DFT results

crystal & symmetry & case & method & remark & result \\
\hline
tetragonal Rb$_{2}$GeBr$_{2}$I$_{2}$ & No. 139 & - & DFT-PBEsol & - & calculated E$_{g}$ (direct) 1.033 eV \\
La2CdPtO6 & R-3 & - & B3LYP & - & calculated E$_{g}$ (direct) 3.813 eV \\
monoclinic WAlSe$_{4}$ & No. 12 & - & LC-ωPBE & doubtful & calculated E$_{g}$ (direct) 4.226 eV \\
tetragonal Al$_{2}$GeS & No. 122 & under 4 GPa pressure & DFT-HSE06 & - & calculated E$_{g}$ (direct) 2.108 eV \\
CrVO4-type InVO$_{4}$ & - & under 15 GPa pressure & DSH & - & calculated E$_{g}$ (direct) 5.035 eV \\
cubic LiHfRhGe & No. 216 & - & DFT-HSE06 & - & calculated E$_{g}$ (direct) 2.512 eV; directionally averaged hole effective mass (harmonic mean) 0.512 m₀; shear modulus (VRH average) 77.82 GPa; VRH-averaged elastic modulus E 200.3 GPa; elastic modulus C$_{11}$ 217.3 GPa; elastic modulus C$_{12}$ 126.5 GPa \\
KScTe2 & R-3m & on the lattice of RbScTe2 & DFT-HSE06 & - & calculated E$_{g}$ (direct) 2.229 eV \\
rhombohedral CdPbSSe & No. 160 & - & DFT-HSE06 & - & calculated E$_{g}$ (direct) 1.522 eV \\